Simulation summary

Within ωB97M-V/SMD//B3LYP-D4, the aqueous cleavage of the Si-N bond of Si(OH)3-N(SiH3)2 (a cluster model of silicon nitride) by water (helped by NH4⁺) (3 additional explicit water molecules, 1 M etchant, associative mechanism) (remark: this method missed its lab check) is found to have a Gibbs energy of the reactant complex relative to the separated reactants (25 °C) of 18.8 kJ/mol, a Gibbs energy of the first transition state relative to the separated reactants (Si-O forms and H transfer, 25 °C) of 99.1 kJ/mol, a Gibbs energy of the intermediate relative to the separated reactants (adduct, 25 °C) of 92.6 kJ/mol and a Gibbs energy of the product complex relative to the separated reactants (25 °C) of 0.2 kJ/mol.
the gas-phase ion-pair formation e⁻ + Ru(cod)(CO) → Ru(CO)⁻ + cod⁺ + e⁻ (cod: 1,5-cyclooctadiene) was studied in B2GP-PLYP-D3(BJ)//ωB97X-D3(BJ) (remark: not checked against measurements; spin-contaminated), where its thermochemical threshold energy at 0 K equals 10.63 eV.
Within ωB97M-V//ωB97X-D3(BJ), the dissociation of SiH2ClBr into SiH2Cl and Br in the gas phase (remark: not checked against measurements) is found to have a bond dissociation energy at 0 K of 3.96 eV.
orthorhombic La2Ir3Ge5 (Ibam) (r²SCAN geometry, c < a < b setting) was studied in r²SCAN + Boltzmann transport with a constant mean free path (remark: this method missed its lab check; the bands' parts of the mean Hall coefficient nearly cancel, so unequal scattering could change even its sign), where its ordinary weak-field Hall coefficient at 295 K (negative if electron-like) (field along a) equals 3.54 ×10⁻¹⁰ m³/C, its ordinary weak-field Hall coefficient at 295 K (negative if electron-like) (field along b) equals -3.68 ×10⁻¹⁰ m³/C, its ordinary weak-field Hall coefficient at 295 K (negative if electron-like) (field along c) equals 11.0 ×10⁻¹⁰ m³/C and its ordinary weak-field Hall coefficient at 295 K (negative if electron-like) (averaged over directions) equals 3.61 ×10⁻¹⁰ m³/C.
Within binary-encounter-Bethe (BEB) theory on Hartree-Fock orbitals with an ωB97M-V threshold, gaseous Hf(NH2)2 (name: diamidohafnium) (remark: not checked against measurements; Hartree-Fock's electronic state may differ from DFT's; the spin-orbit correction may lower a closed shell slightly too much) is found to have a total electron-impact ionization cross section at 8 eV of 0.757 Å², a total electron-impact ionization cross section at 10 eV of 1.77 Å², a total electron-impact ionization cross section at 12 eV of 2.75 Å², a total electron-impact ionization cross section at 15 eV of 4.20 Å², a total electron-impact ionization cross section at 20 eV of 6.35 Å² and a total electron-impact ionization cross section at 30 eV of 8.91 Å².
substitutional Cu on the Al site at the Σ5(310)[001] symmetric tilt grain boundary of CsCl-type NiAl (solute concentration per unit boundary area: 1.29 nm⁻²) was studied in RPBE (remark: not checked against measurements), where its segregation energy from the same sort of site in bulk NiAl (negative if bound) (most stable site) equals -0.46 eV.
The reaction Cl* + H* → HCl(g) (recombinative desorption) at neighbouring atoms of two dimers in one row (Si-Cl and Si-H) on otherwise bare Si(001)-(2×1) with one C atom immediately beneath the site (slab model with a 2.36 nm² lateral cell) was studied in RPBE//r²SCAN+rVV10 (remark: r2SCAN+rVV10 missed its lab check on barriers; a bare dimer is flat rather than buckled in some state; a state with two lone dangling bonds may have a lower, spin-polarized form), where its activation barrier equals 2.46 eV and its overall barrier (largest rise from any state to a later one, desorption included) equals 2.55 eV.
Within harmonic transition-state theory on rev-vdW-DF2, SiI2N(CH3)2(a) → SiIN(CH3)2(a) + I(a) on the Si-terminated (112) face of the tetragonal polymorph of WSi2 (remark: this method missed its lab check on barriers) is found to have a log10 of the forward rate constant in s⁻¹ (200 °C) of 12.0, a log10 of the forward rate constant in s⁻¹ (300 °C) of 12.1, a log10 of the forward rate constant in s⁻¹ (400 °C) of 12.1 and a log10 of the backward rate constant in s⁻¹ (300 °C, per site at unit coverages) of 9.5.
Within ωB97X-D3(BJ), the Si(CH3)4 + Zn(C2H5)2 → Si(CH2CH3)(CH3)3 + Zn(C2H5)(CH3) ligand-exchange transition state in the gas phase (reaction path with spin multiplicity 1) is found to have a Zn-C distance (forming bond) of 2.08 Å and a Zn-C Mayer bond order (forming bond) of 0.67.
The reaction GeH4 → GeH3* + H* (with the H going to the surface's O) on amorphous Al2O3 surface with an OH density of 7.2 nm⁻² (1.11 nm² of surface per supercell) was studied in optB88-vdW//r²SCAN+rVV10 (remark: r2SCAN+rVV10 missed its lab check on barriers; one patch of a glass that a learned potential made; the slab has a lower form), where its transition-state energy (relative to the separated reactants) equals 1.11 eV.
V_O near the a-Al2O3/a-InGaZn4O7 interface (5.1 Å into the amorphous Al2O3 from interface 2, total charge +2, reaction: H in the O vacancy + H on a nearby anion → the vacancy + H2) was studied in HISS (remark: one path at one site in one model; may include a change elsewhere in the stack; not checked against measurements), where its forward barrier equals 1.35 eV, its reverse barrier equals 1.26 eV and its reaction energy (final less initial state) equals 0.10 eV.
P21/c monoclinic ZrO2 with 6.25% La and 6.25% Gd cation-site substitution and 3.12% compensating O-site vacancies (zero stress, one Zr28La2Gd2O62 special quasirandom structure (SQS)) was studied in GGA-PBEsol, where its mean static permittivity (at fixed strain) equals 21.4, its lowest principal static permittivity (at fixed strain) equals 18.3, its middle principal static permittivity (at fixed strain) equals 21.9 and its highest principal static permittivity (at fixed strain) equals 23.8.
Within a collision-limit estimate on ωB97M-V//PBE0-D3(BJ), the gas-phase reaction Fe(C6H6)(dmbd) → Fe(dmbd) + C6H6 (dmbd: 2,3-dimethylbutadiene) (remark: not checked against measurements; unsure, as CCSD(T) disagrees) is found to have a log10 of an upper bound on the high-pressure rate constant in s⁻¹ (200 °C) of 0.7, a log10 of an upper bound on the high-pressure rate constant in s⁻¹ (300 °C) of 4.1 and a log10 of an upper bound on the high-pressure rate constant in s⁻¹ (400 °C) of 6.6.
Within LAK on r²SCAN geometries, an O atom (bonded to 1 In, 1 Ga and 2 Zn at 1.86 to 2.17 Å) (the higher in coupling of 2 such) in amorphous InGaZnO4 (cooled at 3 K/ps) (defect-free, quenched sample 1) (remark: such values missed their lab check; a learned potential made the glass) is found to have a quadrupole coupling C_Q of ¹⁷O of 2.65 MHz.
Within PBEsol on HSE06 geometries, a cobalt-for-indium substitution in bixbyite indium sesquioxide (Ia-3) (charge +1, spin 1/2, on the In site with 6 O at a mean 2.18 Å, about S6 symmetry, nucleus: In with 6 O at 2.11 to 2.22 Å, 3.82 Å from the atom with the most spin, mean of 6 alike) (remark: the isotropic part lacks core polarization) is found to have an isotropic ¹¹⁵In hyperfine coupling a of 4.39 MHz and an axial ¹¹⁵In hyperfine coupling b (A∥ = a + 2b) of 0.91 MHz.
A Si atom (bonded to 4 Si at 2.34 to 2.35 Å; 2.6 Å from the defect's centre; 6.5 Å into the Si0.75Ge0.25 from the interface) at interstitial H (charge -1; 8.5 Å into the Si0.75Ge0.25 from the interface) in a stack of SiO2/Si0.75Ge0.25(110) stack with the Si0.75Ge0.25 coherently strained to silicon was studied in PBEsol ΔSCF on HSE06 geometries (remark: atoms' shifts narrowly missed their lab check; one small model of the interface; the frozen core made Si's shifts 12% too large in test molecules), where its core-level Si 2p binding-energy shift (relative to the mean line inside the Si0.75Ge0.25 without the defect) equals -0.49 eV, its initial-state part of the Si 2p shift (relative to the mean line inside the Si0.75Ge0.25 without the defect) equals -0.50 eV and its final-state (screening) part of the Si 2p shift (relative to the mean line inside the Si0.75Ge0.25 without the defect) equals 0.01 eV.
Within PBEsol ΔSCF on HSE06 geometries, a Ge atom (bonded to 1 O at 1.80 Å and 3 Ge at 2.44 to 2.49 Å; 1.0 Å into the Ge from the interface) in a stack of GeO2 layer on the (111) surface of germanium (remark: atoms' shifts narrowly missed their lab check; one small model of the interface) is found to have a core-level Ge 2p binding-energy shift (relative to the mean line inside the Ge) of 0.45 eV, an initial-state part of the Ge 2p shift (relative to the mean line inside the Ge) of 0.13 eV and a final-state (screening) part of the Ge 2p shift (relative to the mean line inside the Ge) of 0.32 eV.
Within detailed balance with unit sticking on r²SCAN+rVV10//rev-vdW-DF2, C2H2 on Ir(111) (remark: the same calculation in rev-vdW-DF2 missed its lab check on binding energies) is found to have a log10 of the desorption rate constant in s⁻¹ (200 °C) of -18.2, a log10 of the desorption rate constant in s⁻¹ (300 °C) of -12.0 and a log10 of the desorption rate constant in s⁻¹ (400 °C) of -7.7.
Within r²SCAN, an O atom (bonded to 2 In, 1 Ga and 1 Zn; 2.53 Å from the defect) at an O vacancy holding two H (charge +2; as one H on metal and a hydroxyl; the missing O was bonded to 1 In and 3 Zn; nearest metals In at 2.0 Å, Zn at 2.1 Å, Zn at 2.3 Å, Zn at 2.8 Å and Zn at 3.1 Å) in amorphous In-Ga-Zn oxide (In:Ga:Zn = 3:1:1) (remark: such values missed their lab check; a learned potential made the glass) is found to have a quadrupole coupling C_Q of ¹⁷O of 2.72 MHz and a field-gradient asymmetry η of 0.89.
the Ru–W pair (neutral atoms, isolated) (lowest-energy electronic state found) was studied in scalar-relativistic r²SCAN, where its energy of the next electron configuration found above the lowest (0.9 Å apart) equals 0.46 eV, its energy of the next electron configuration found above the lowest (1 Å apart) equals 0.51 eV, its energy of the next electron configuration found above the lowest (1.1 Å apart) equals 0.16 eV, its energy of the next electron configuration found above the lowest (1.2 Å apart) equals 0.04 eV, its energy of the next electron configuration found above the lowest (1.3 Å apart) equals 0.19 eV and its energy of the next electron configuration found above the lowest (1.4 Å apart) equals 0.60 eV.
Within r²SCAN, N trapped at a vacancy of Ir in IrAl (Pm-3m) (remark: not checked against measurements; the real crystal is probably full of vacancies, unlike this ideal one) is found to have a log10 of the vacancies per host atom needed to trap half of the N (100 °C) of -33.7, a log10 of the vacancies per host atom needed to trap half of the N (400 °C) of -18.6 and a log10 of the vacancies per host atom needed to trap half of the N (800 °C) of -11.6.
Within r²SCAN, vacant O site near the boundary between SiO2 and GaN(1-100) (interface 2, depth 5.4 Å into a-SiO2, 2 silicon neighbors) (remark: one site in one model; one charge is only metastable; the same calculation in HSE06 missed its lab check) is found to have a transition level above valence band of GaN (+1/0) of -0.21 eV.
The reaction Ru(dmpd)2 → C14H21Ru* + H* (by C-H scission; Ru(dmpd)2 = bis(2,4-dimethylpentadienyl)ruthenium) at a full inhibitor layer of butanethiol (bound by BuSH → C4H9S* + ½ H2; 5.7 per nm²), less one molecule per cell, on Ru(0001) (clean surface) (1.57 nm² of surface per supercell) was studied in optB88-vdW//r²SCAN+rVV10 (remark: not checked against measurements; a product has no bond to the surface, and might desorb), where its reaction energy (from the separated reactants to the adsorbed products) equals 0.40 eV.
Aluminum on a lattice site neighboring interstitial carbon in diamond cubic elemental silicon (charge 0, spin 1/2, about C2v symmetry, nucleus: Si with 4 Si at 2.35 to 2.36 Å, 8.95 Å from the atom with the most spin, mean of 4 alike) was studied in HSE (remark: rough, as it's sensitive to the k-mesh; the isotropic part lacks core polarization), where its principal ²⁹Si hyperfine value (smallest in size) equals -4.09 MHz, its principal ²⁹Si hyperfine value (middle in size) equals -4.25 MHz and its principal ²⁹Si hyperfine value (largest in size) equals -4.84 MHz.
Within PBE0-D3(BJ)/SMD//B3LYP-D4, the aqueous oxidation of the Si-Sb bond of SiH2(OH)-SbH2 (a cluster model of antimony-doped silicon) by H2O2 (3 further explicit waters, etchant at 1 mol/L, an alternative to the lowest path found, one-step oxidation) (remark: this method missed its lab check) is found to have a Gibbs energy barrier at 25 °C (largest rise from the reactants or any minimum reached first) of 82.6 kJ/mol.
Within r²SCAN+rVV10, Sb-substituted m-phase Hf0.5Zr0.5O2 (P21/c) with a Sb cation fraction of 6.25% and a compensating O-vacancy fraction of 1.56% (zero stress, one Hf15Zr15Sb2O63 special quasirandom structure (SQS)) (remark: not checked against measurements) is found to have an energy relative to the polar Pca21 phase of -20.8 meV per formula unit.
Paired Al and Mo vacancies in monoclinic Al8Mo3 (C2/m) (beta = 101°) was studied in RPBE + transition-state theory with r²SCAN vibrations (remark: the same calculation in r2SCAN missed its lab check on diffusion in compounds; a lower path may exist; uses lower magnetic states in which it wasn't relaxed), where its log10 of the defect's own diffusion coefficient in cm²/s at 300 °C (along c) equals -29.9.
A C atom (in CO2; bonded to 2 O, and to Ge of the surface) of reacted CO2 (inserted into a surface Ge-Si bond) on OH/H-terminated Si0.5Ge0.5(100) (OH on Si and H on Ge of each dimer, alternating sides along the row) (adsorbed at an areal density of 0.82/nm²) was studied in PBEsol ΔSCF on r²SCAN+rVV10 geometries (remark: not checked against measurements; one random arrangement of the alloy; other products may be lower; less sure, as electrons probably drifted into a level that the hole pulls down), where its core-level C 1s binding-energy shift (relative to C bonded to 2 O in gaseous CO2) equals -5.50 eV.
A surface Mo atom (bonded to H and 10 Mo, and to C of the adsorbate; level with the adsorbate-free surface's top heavy atom) beside reacted AlEt3 (split into C4H10Al (on Mo) and C2H5 (on Mo)) on bare Mo(110) slab (adsorbed at an areal density of 0.89/nm²) was studied in r²SCAN on r²SCAN+rVV10 geometries (remark: other products may be lower), where its Bader charge of Mo (ground state) equals 0.11 e and its Bader charge of Mo (with the core hole, counting its charge) equals -0.33 e.
Within optB88-vdW//rev-vdW-DF2, the reaction Ni(acac)* → Ni* + acac* on Ni(111) (acac: acetylacetonate) (remark: this method puts whole depositions too far uphill) is found to have a reaction energy (each species adsorbed separately) of 0.48 eV.
An O atom (bonded to 1 In, 1 Ga and 2 Zn; 3.58 Å from the defect) at an O vacancy (charge 0; the missing O was bonded to 1 Ga and 2 Zn; nearest metals Ga at 1.6 Å, Zn at 1.7 Å, Zn at 1.8 Å, In at 3.0 Å and Ga at 3.4 Å) in amorphous In-Ga-Zn oxide (In:Ga:Zn = 5:1:3) was studied in r²SCAN (remark: not checked against measurements; a learned potential made the glass; with the core hole its sign may differ), where its initial-state O 1s binding-energy shift (relative to its element's mean in the defect-free film) equals 0.39 eV and its initial-state O 1s binding-energy shift (relative to the same atom without the defect) equals -0.02 eV.
PH3 on bare C54-phase TiSi2(001) (molecularly adsorbed at 0.64 per nm²) was studied in r²SCAN+rVV10 (remark: the thin slab distorts; the surface is metastable, as it has a lower form; at best metastable, as a reacted form is lower in r2SCAN+rVV10), where its deformation energy of the surface equals 0.01 eV, its deformation energy of the adsorbate equals 0.03 eV, its interaction energy of the deformed adsorbate and surface equals -1.17 eV, its nonlocal dispersion term of the adsorption energy equals -0.18 eV, its zero-point energy change on adsorption equals 0.07 eV and its highest harmonic wavenumber of the adsorbate equals 2417 cm-1.